Calculated properties

DFT-HSE06 gives a (100) slab of SrPdIn4 (P21/m) (t_film = 4.4 Å) a near-Fermi-level density of states (DOS, window half-width ≈ 0.2 eV) of 0.490 states/eV per atom. r2SCAN+D4 predicts that the (100) surface of Au5Ag4 (I4/mmm) (8.6 Å film) has a near-Fermi-level density of states (DOS, window half-width ≈ 0.2 eV) of 0.285 states/eV per atom. OFR2 gives HoTlS2 (R-3m) (remark: not the ground state) a near-Fermi-level density of states (DOS, window half-width ≈ 0.2 eV) of 0.818 states/eV per atom, a ⟨v_F⟩ of 0.473 10⁵ m/s, a spin polarisation near the Fermi level of -97.37 % and a largest local magnetic moment (spin contribution) of 3.773 μB. MGGAC predicts that the (10-11) surface of LaC8 (P6/mmm) (9.5 Å film) has a near-Fermi-level density of states (DOS, window half-width ≈ 0.2 eV) of 0.228 states/eV per atom. DFT-r2SCAN gives a (100) slab of Au2Ag3Cu2 (Cmmm) (t_film = 10.2 Å) a near-Fermi-level density of states (DOS, window half-width ≈ 0.2 eV) of 0.299 states/eV per atom. r2SCAN+SOC predicts that Hf2Ta2C3 (C2/m) has a near-Fermi-level density of states (DOS, window half-width ≈ 0.2 eV) of 0.282 states/eV per atom. r2SCAN+rVV10 gives a (110) slab of Hf5CoZn4 (P4/mmm) (t_film = 6.8 Å) a near-Fermi-level density of states (DOS, window half-width ≈ 0.2 eV) of 0.879 states/eV per atom. r2SCAN+SOC gives a (010) slab of Ta2W4Mo (Cm) (t_film = 4.5 Å) a near-Fermi-level density of states (DOS, window half-width ≈ 0.2 eV) of 0.984 states/eV per atom. HSE03 gives a (110) slab of beta-W (t_film = 15.1 Å) a near-Fermi-level density of states (DOS, window half-width ≈ 0.2 eV) of 0.630 states/eV per atom. DFT-HSE06 gives a (010) slab of RuRhPtAl3 (Amm2) (t_film = 8.3 Å) a near-Fermi-level density of states (DOS, window half-width ≈ 0.2 eV) of 0.264 states/eV per atom. DFT-PBEsol predicts that a (11-20) slab of LaRuCo2 (R3m) (t_film = 4.1 Å) has a near-Fermi-level density of states (DOS, window half-width ≈ 0.2 eV) of 1.400 states/eV per atom, a spin polarisation near the Fermi level of -39.18 % and a largest local magnetic moment (spin contribution) of 1.636 μB. DFT-PBEsol gives a (010) slab of Ir3Zn2Ga (Cmmm) (t_film = 6.4 Å) a near-Fermi-level density of states (DOS, window half-width ≈ 0.2 eV) of 0.824 states/eV per atom. DFT-HSE06 gives Au2Sn (I4/mmm) a near-Fermi-level density of states (DOS, window half-width ≈ 0.2 eV) of 0.267 states/eV per atom and a ⟨v_F⟩ of 12.34 10⁵ m/s. BLYP gives PtAg2 (P-3m1) a near-Fermi-level density of states (DOS, window half-width ≈ 0.2 eV) of 0.364 states/eV per atom and a ⟨v_F⟩ of 8.886 10⁵ m/s. r2SCAN+rVV10 predicts that the (100) surface of alpha-Sr2VO4 (I4/mmm) (7.6 Å film) has a near-Fermi-level density of states (DOS, window half-width ≈ 0.2 eV) of 0.154 states/eV per atom, a spin polarisation near the Fermi level of 100 % and a largest local magnetic moment (spin contribution) of 1.155 μB. DFT-HSE06 gives WAl (Fd-3m) a near-Fermi-level density of states (DOS, window half-width ≈ 0.2 eV) of 0.143 states/eV per atom. DFT-PBEsol predicts that a (001) slab of SrMgAu (Pnma) (t_film = 13.4 Å) (remark: doubtful) has a near-Fermi-level density of states (DOS, window half-width ≈ 0.2 eV) of 0.635 states/eV per atom. MS0 predicts that a (001) slab of YRuSn2 (Cmcm) (t_film = 3.7 Å) has a near-Fermi-level density of states (DOS, window half-width ≈ 0.2 eV) of 1.093 states/eV per atom. DFT-HSE06 predicts that a (110) slab of PdAu2Sn4 (C2/m) (t_film = 11.7 Å) has a near-Fermi-level density of states (DOS, window half-width ≈ 0.2 eV) of 0.328 states/eV per atom. HSE12s gives a nanosheet of MnPSe4 (C2/m) (2-layer) a near-Fermi-level density of states (DOS, window half-width ≈ 0.2 eV) of 0.367 states/eV per atom, a spin polarisation near the Fermi level of 16.52 % and a largest local magnetic moment (spin contribution) of 3.900 μB. DFT-PBEsol gives the (110) surface of Hf3ZrC4 (P4/mmm) (4.6 Å film) a near-Fermi-level density of states (DOS, window half-width ≈ 0.2 eV) of 0.138 states/eV per atom. DFT-PBEsol gives a (100) slab of CoGe (Pnma) (t_film = 8.0 Å) a near-Fermi-level density of states (DOS, window half-width ≈ 0.2 eV) of 0.896 states/eV per atom, a spin polarisation near the Fermi level of -26.04 % and a largest local magnetic moment (spin contribution) of 0.954 μB. DFT-r2SCAN predicts that a (10-10) slab of TiNbMo4Ru2 (R-3m) (t_film = 5.1 Å) has a near-Fermi-level density of states (DOS, window half-width ≈ 0.2 eV) of 1.150 states/eV per atom. DFT (LDA) gives In2Sb2Se3Te3 (C2/m) a near-Fermi-level density of states (DOS, window half-width ≈ 0.2 eV) of 0.415 states/eV per atom. SCAN+rVV10 gives a (001) slab of TaVSi (Pnma) (t_film = 3.9 Å) a near-Fermi-level density of states (DOS, window half-width ≈ 0.2 eV) of 0.704 states/eV per atom. DFT-HSE06 predicts that a (100) slab of MnPdP (P4/nmm) (t_film = 3.6 Å) (remark: doubtful) has a near-Fermi-level density of states (DOS, window half-width ≈ 0.2 eV) of 0.154 states/eV per atom. DFT (LDA) gives a (001) slab of AuAl (P4/nmm) (t_film = 21.0 Å) a near-Fermi-level density of states (DOS, window half-width ≈ 0.2 eV) of 0.255 states/eV per atom. TM predicts that β-ZrSi has a near-Fermi-level density of states (DOS, window half-width ≈ 0.2 eV) of 0.281 states/eV per atom and a ⟨v_F⟩ of 4.768 10⁵ m/s. DFT-r2SCAN gives the (010) surface of Ti5MoC6 (C2/m) (9.1 Å film) a near-Fermi-level density of states (DOS, window half-width ≈ 0.2 eV) of 0.414 states/eV per atom. DFT-HSE06 gives a (101) film of PtAl4Ge (about 14 Å thick (on the ordered crystal's own axes)) a near-Fermi-level density of states (DOS, window half-width ≈ 0.2 eV) of 0.157 states/eV per atom. TASK gives a (001) slab of FePdSb4 (P21/c) (t_film = 12.8 Å) a near-Fermi-level density of states (DOS, window half-width ≈ 0.2 eV) of 0.440 states/eV per atom. DFT-PBEsol gives HfMoO4 (Cmmm) a near-Fermi-level density of states (DOS, window half-width ≈ 0.2 eV) of 0.339 states/eV per atom, a spin polarisation near the Fermi level of 98.81 % and a largest local magnetic moment (spin contribution) of 1.252 μB.